{"compound": "gaseous LuCl3", "system": "name: lutetium trichloride", "method": "ωB97X-D3(BJ)", "Hirshfeld charge on the Lu atom [e]": 0.84, "Hirshfeld charge on each Cl atom [e]": -0.28}
{"compound": "bare amorphous HfO2", "system": "etch step *HfF + HF(g) → *HfF-F + H (on 1 O) (HF splitting its H-F bond; once the site has reacted with 1 HF), 1.19 nm² cell", "method": "RPBE//r2SCAN+rVV10", "remark": "not checked against measurements; one patch of a glass that a learned potential made", "adsorption energy before reaction (negative if bound) [eV]": -0.17, "reaction energy (from the separated reactants to the product) [eV]": 0.28}
{"compound": "missing O atom near the interface of amorphous SiO2 with amorphous InGaZnO4", "system": "3.1 Å into the amorphous InGaZnO4 from interface 2, total charge 0, reaction: the O vacancy + H2 → 2 H on its cations", "method": "r2SCAN", "remark": "one path at one site in one model; an end point may not be fully relaxed; more than one step, with one saddle converged; the path dips below its start; the reactants have a lower arrangement; not checked against measurements", "forward barrier [eV]": 0.13}
{"compound": "gas-phase dissociation SiI(NMe2)2 → SiI(NMe2) + NMe2", "method": "ωB97M-V//ωB97X-D3(BJ)", "remark": "not checked against measurements", "bond dissociation energy at 0 K [eV]": 1.90}
{"compound": "r-TiO2 (rutile phase)", "system": "(100) film at -0.5% biaxial strain, space group Pnnm, the ideal rutile cell's axes, single domain at 0 K and fixed strain", "method": "LDA", "remark": "the same calculation in r2SCAN+rVV10 missed its lab check; undoped rutile TiO2 comes out much too soft", "mean static permittivity": 209, "static permittivity normal to the film": 190, "static permittivity along a": 190, "static permittivity along b": 164, "static permittivity along c": 273}
{"compound": "beta-Ga2O3", "space_group": "C2/m", "system": "C on O's site next to Sn on Ga's site, charge +1, at a 3-fold site of O and a 6-fold site of Ga, Cs symmetry, local vibrational mode: the only one, mainly a stretch of Sn-C", "method": "PBEsol at r2SCAN's lattice", "remark": "its lab check passed, but had no case like this; may lie within the host's longitudinal optical band", "harmonic wavenumber [cm-1]": 815}
{"compound": "amorphous oxide of Ga and Zn in the atomic ratio 1:2", "system": "Ga atom (bonded to 4 O; 3.84 Å from the defect) at an O vacancy (charge 0; the missing O was bonded to 2 Ga and 2 Zn; nearest metals Ga at 1.6 Å, Ga at 1.7 Å, Zn at 2.6 Å, Zn at 2.8 Å and Zn at 3.3 Å)", "method": "r2SCAN", "remark": "not checked against measurements; a learned potential made the glass; includes a lasting rearrangement of the glass; with the core hole its sign may differ", "initial-state Ga 1s binding-energy shift (relative to its element's mean in the defect-free film) [eV]": -0.34, "initial-state Ga 1s binding-energy shift (relative to the same atom without the defect) [eV]": -0.44}
{"compound": "Cu2O(100) with 5.6 bridging OH per nm² (a model of copper's native oxide)", "system": "reaction H2 → H* + H*, 1.43 nm² cell, gas at 10 Pa", "method": "transition-state theory on r2SCAN+rVV10", "remark": "this method missed its lab check on barriers; a higher saddle may lie on the way; a lower path may exist; with estimated vibrations", "log10 of the prefactor of the reaction from the adsorbed state in s⁻¹ (250 °C)": 9.6, "log10 of the rate constant of the reaction from the adsorbed state in s⁻¹ (250 °C)": -2.6}
{"compound": "Ir", "space_group": "Fm-3m", "system": "free-standing 0.22 nm thick (111) film, 1 atomic layer, 300 K, current along [10-1]", "method": "r2SCAN", "remark": "not checked against measurements; the relaxation wasn't fully converged; magnetic here, unlike the bulk, perhaps spuriously", "ballistic conductance per width (Fermi level shifted by -0.2 eV) [G₀/nm]": 8.77, "ballistic conductance per width (Fermi level shifted by -0.1 eV) [G₀/nm]": 8.85, "ballistic conductance per width (Fermi level shifted by +0.1 eV) [G₀/nm]": 8.99, "ballistic conductance per width (Fermi level shifted by +0.2 eV) [G₀/nm]": 8.97}
{"compound": "bare Ru(0001)", "system": "reaction HfCl4 → HfCl3* + Cl* at a full inhibitor layer of trimethylamine (bound by NMe3 → C3H8N* + ½ H2; 3.2 per nm²), 1.57 nm² cell, gas at 10 Pa", "method": "transition-state theory on r2SCAN+rVV10", "remark": "not checked against measurements; from a constrained structure, not a true saddle; the inhibitors move aside, over an unknown barrier; the top may be a constrained point on the way into the layer; with estimated vibrations", "log10 of the net rate per site in s⁻¹, ignoring competing reactions (150 °C)": 2.1, "log10 of the net rate per site in s⁻¹, ignoring competing reactions (250 °C)": 1.6, "log10 of the net rate per site in s⁻¹, ignoring competing reactions (350 °C)": 1.2}
{"compound": "HfCp2Cl2 adsorbed on Mo(110), with half a layer of O in threefold hollows (2×1)", "system": "intact molecule, surface coverage 0.89 nm^-2", "method": "vdW-DF2", "shortest bond from adsorbate Hf to surface O [Å]": 2.21}
{"compound": "BN", "space_group": "F-43m", "system": "C on B's site, neutral, 1 unpaired electron", "method": "HSE06", "distance from C to N (the 3 nearest N) [Å]": 1.45, "stretching force constant between C and N (the 3 nearest N) [eV/Å²]": 18.9, "distance from C to N (the 4th nearest N) [Å]": 2.03, "stretching force constant between C and N (the 4th nearest N) [eV/Å²]": 6.2}
{"compound": "gas-phase dissociation Ru(EtCp)(CO) → Ru(EtCp) + CO", "method": "PBE0-D3(BJ)//ωB97X-D3(BJ)", "remark": "not checked against measurements", "bond dissociation energy at 0 K [eV]": 2.56}
{"compound": "InGaZnO4 (indium gallium zinc oxide)", "space_group": "P2/m, monoclinic", "system": "Al-O pair (Al_{Ga}–O_{i}), Ga and Zn ordered in rows, charge -2, atom: O with 1 Ga at 1.87 Å, 3 Zn at 1.98 to 2.15 Å and 1 O at 2.42 Å, part of the defect", "method": "r2SCAN ΔSCF", "remark": "such values missed their lab check", "core-level O 1s binding-energy shift (relative to the mean over O's sites in the perfect crystal) [eV]": -2.16, "initial-state part of the O 1s shift (relative to the mean over O's sites in the perfect crystal) [eV]": -2.12, "final-state (screening) part of the O 1s shift (relative to the mean over O's sites in the perfect crystal) [eV]": -0.04}
{"compound": "CuInP2S6-type monolayer of CuInP2Se6", "system": "relaxed from a polar start, dipole pointing up", "method": "r2SCAN", "remark": "not checked against measurements; another form is lower than the polar one", "calculated band gap [eV]": 1.39}
{"compound": "wurtzite zinc monoxide", "space_group": "P6_3mc, hexagonal", "system": "N-vacancy pair (NO–VO), charge +2, spin 1/2, about Cs symmetry, nucleus: O with 4 Zn at 1.89 to 2.01 Å, 3.24 Å from the atom with the most spin, mean of 2 alike", "method": "DD-PBE0 on HSE06 geometries", "isotropic ¹⁷O hyperfine coupling a [MHz]": -0.76, "axial ¹⁷O hyperfine coupling b (A∥ = a + 2b) [MHz]": -2.51, "quadrupole coupling eQVzz/h of ¹⁷O [MHz]": -0.99, "net spin on the atom (in its Voronoi cell) [electrons]": 0.011}
{"compound": "α-tellurium(IV) oxide", "system": "In substitutional on Te (InTe)", "method": "r2SCAN with HSE06 band edges", "zero phonon line (hole capture at charge -3) [eV]": 2.87, "relaxation energy (hole capture at charge -3) [eV]": 0.91, "mean phonon energy (hole capture at charge -3) [meV]": 45, "lower bound on the Huang Rhys factor (hole capture at charge -3)": 20.3, "classical barrier to nonradiative capture (hole capture at charge -3) [eV]": 1.04, "emission width at 300 K (hole capture at charge -3) [eV]": 0.57}
{"compound": "non-crystalline Al2O3 with 7.2 surface OH groups per square nanometer", "system": "reaction [C2H3O2]* + Mo(CO)6 → [C2H3O2]Mo(CO)5* + CO at a full inhibitor layer of acetic acid (bound by AcOH + OH* → C2H3O2* + H2O; 5.4 per nm²), less one molecule per cell,, surface cell area 1.11 nm²", "method": "r2SCAN+rVV10", "remark": "not checked against measurements; one patch of a glass that a learned potential made; the reference layer relaxed to a lower form; the slab has a lower form", "transition-state energy (relative to the separated reactants) [eV]": 0.51, "activation barrier (from the adsorbed state) [eV]": 1.25, "reaction energy (from the separated reactants to the adsorbed products) [eV]": 0.11, "reaction energy (from the separated reactants to the separated products) [eV]": 0.04}
{"compound": "Sr-Zr co-doped wurtzite GaN with 25% Sr and 25% Zr on the cation sites", "system": "σ = 0, single SQS configuration, Ga24Sr12Zr12N48", "method": "r2SCAN+rVV10", "remark": "this method missed its lab check", "optical permittivity perpendicular to c": 6.28, "optical permittivity along c": 6.27}
{"compound": "am-In2O3", "system": "In atom (bonded to 6 O at 2.10 to 2.30 Å), quenched structure 3, no defects", "method": "r2SCAN", "remark": "such values missed their lab check, which had only other elements; a learned potential made the glass", "quadrupole coupling C_Q of ¹¹⁵In [MHz]": -212, "field-gradient asymmetry η": 0.45}
{"compound": "the reaction SiHCH3* → SiCH3* + H* on Si-terminated tetragonal WSi2(112)", "method": "optB88-vdW//rev-vdW-DF2", "remark": "the same calculation in rev-vdW-DF2 missed its lab check; the barrier may be too low, as DFT didn't follow the whole path", "activation barrier from the adsorbed reactant [eV]": 0.56}
{"compound": "gas-phase dissociation TiF3(NMe2)⁻ → TiF3 + NMe2⁻", "method": "ωB97M-V//ωB97X-D3(BJ)", "remark": "not checked against measurements", "dissociation energy at 0 K [eV]": 3.79}
{"compound": "pair of neutral Ta and Os atoms in vacuum", "system": "zero of energy at infinitely separated atoms, lowest electronic state obtained", "method": "scalar-relativistic ωB97M-V", "remark": "not checked against measurements", "interaction energy (1 Å apart) [eV]": 269.3}
{"compound": "thermal ALD of NiSi2 on Si-terminated NiSi2(111) from Ni(iPr-dad)2, then SiH3Cl", "system": "doses: 10 Pa for 2 s then 100 Pa for 10 s, with 5 s purges, iPr-dad: 1,4-diisopropyl-1,4-diazabutadiene", "method": "a mean-field microkinetic model on optB88-vdW//rev-vdW-DF2 (worse than guessing on published processes)", "remark": "this model missed its lab check; growth from the precursor alone may be false; the model has no sink for the precursor's carbon, so any that stays limits growth; some by-products' volatility is assumed; self-limited growth, with solid SiC favoured", "net Ni growth per cycle (300 °C) [atoms/nm²]": 0.81, "net Si growth per cycle (300 °C) [atoms/nm²]": 1.6}
{"compound": "alpha-tin(II) oxide", "system": "interstitial Pd (Pd_{i}), each chemical potential set to the energy per atom of the pure element", "method": "r2SCAN+rVV10 with HSE06 band edges", "remark": "an unsure finite-size correction; a lower state may be missing; not checked against measurements", "formation energy with Fermi level in mid gap [eV]": 1.36, "most stable charge with Fermi level in mid gap [e]": 0.00}
{"compound": "H-terminated Si(001)-(2×1) with nonrebonded SB steps", "system": "reaction Cl(g) + H* → HCl(g) (abstraction by a radical) at a surface Si atom at a step's edge, 4.73 nm² supercell", "method": "rev-vdW-DF2//r2SCAN+rVV10", "remark": "r2SCAN+rVV10 missed its lab check on barriers; a barrierless path may exist; other bonds change too", "transition-state energy (relative to the separated reactants) [eV]": -1.02, "reverse barrier (from the adsorbed products) [eV]": 0.37}
{"compound": "pair of neutral Cs and Lu atoms in vacuum", "system": "lowest electronic state obtained, classical binary collision, repulsive part of the potential only, lutetium on cesium at rest, incident energy in the lab frame", "method": "scalar-relativistic r2SCAN", "remark": "not checked against measurements", "nuclear stopping cross section (at 232 eV) [eV Å²]": 675, "nuclear stopping cross section (at 695 eV) [eV Å²]": 1270, "nuclear stopping cross section (at 2316 eV) [eV Å²]": 2380, "nuclear stopping cross section (at 6949 eV) [eV Å²]": 4010}
{"compound": "attack of the F⁻ ion on Si(SiH3)3–Cl (a cluster mimicking halogen-etched silicon) with Si–Cl bond cleavage under aqueous conditions", "system": "1 M etchant, 2 more waters treated explicitly, associative channel", "method": "LC-ωPBE-D3(BJ)/SMD//B3LYP-D4", "remark": "this method missed its lab check; the change with temperature is unreliable; rough, as its top isn't a saddle", "log10 of the Eyring rate per bond in s⁻¹ (80 °C, 1 mol/L of etchant)": 6.7}
{"compound": "NH2/NH-terminated amorphous Si3N4 (4.3 NH2/nm², 4.3 NH/nm²)", "system": "reaction Ru(dmbd)(CO)3 → RuC9H10O3(NH2)* (in which the surface's Si-N bond parts, with what it took from the surface in brackets; Ru(dmbd)(CO)3 = tricarbonyl(2,3-dimethylbutadiene)ruthenium), surface cell area 1.16 nm²", "method": "HSE06-D3(BJ)//r2SCAN+rVV10", "remark": "r2SCAN+rVV10 missed its lab check on barriers; its edge-sharing tetrahedra may be unusually reactive; one patch of a glass that a learned potential made; the slab has a lower form", "activation barrier (from the adsorbed state) [eV]": 1.79, "transition-state energy (relative to the separated reactants) [eV]": 0.91}
{"compound": "Sb-substituted InGaZnO4 (R3m, 11.1% of the Ga sublattice, 1.4×10²¹ cm⁻³)", "system": "periodically doped crystal, Ga and Zn segregated by layer, neutral dopants, cell held at the pristine r2SCAN size and shape, no spin-orbit interaction", "method": "r2SCAN", "remark": "not checked against measurements", "calculated mean energy of the impurity band in the gap (above the valence band edge) [eV]": 1.61, "calculated bottom of the impurity band in the gap (above the valence band edge) [eV]": 1.04, "calculated top of the impurity band in the gap (above the valence band edge) [eV]": 1.75, "filling of the impurity band in the gap [%]": 100, "share on Sb of the impurity band in the gap [%]": 29, "share on Sb's neighbors of the impurity band in the gap [%]": 46}
{"compound": "gaseous C6F14", "system": "name: perfluorohexane", "method": "binary-encounter-Bethe (BEB) theory on Hartree-Fock orbitals with an ωB97M-V threshold", "remark": "not checked against measurements; its ionization threshold is unsure", "total electron-impact ionization cross section at 15 eV [Å²]": 0.119, "total electron-impact ionization cross section at 20 eV [Å²]": 0.726, "total electron-impact ionization cross section at 30 eV [Å²]": 5.85, "total electron-impact ionization cross section at 50 eV [Å²]": 13.4, "total electron-impact ionization cross section at 70 eV [Å²]": 17.2, "total electron-impact ionization cross section at 100 eV [Å²]": 19.4}
{"compound": "rutile TiO2/SnO2 (110) superlattice", "system": "1/1 cation-plane sequence, zero-stress Pm cell", "method": "r2SCAN+rVV10", "remark": "not checked against measurements", "effective coordination number of Sn": 6, "largest displacement of Sn from its ideal site [Å]": 0.01, "largest displacement of O from its ideal site [Å]": 0.06}